{"formula": "KNaZr2O6 (potassium sodium zirconium oxide)", "sg": "No. 8", "xc": "rev-vdW-DF2", "enthalpy of formation [eV per atom]": -2.69}
{"formula": "In2B2P3Sb", "sg": "R3m", "xc": "r2SCAN", "enthalpy of formation [eV per atom]": 0.05}
{"formula": "SnSc4N2S", "sg": "No. 187", "xc": "HSE06", "enthalpy of formation [eV per atom]": -1.71}
{"formula": "In2Cu2Pd2TiZr", "sg": "No. 115", "xc": "SevenNet-0 (machine-learned potential)", "enthalpy of formation [eV per atom]": -0.43}